{"compound": "FeCoPtNi", "space_group": "I-4m2", "system": "(100) surface, 3.7 Å film", "method": "MS-B86bl", "remark": "doubtful", "spin polarization near the Fermi level [%]": -70.02}